With r²SCAN, we obtain for CsRu2S2 [I4/mmm] a compression modulus of 69 GPa.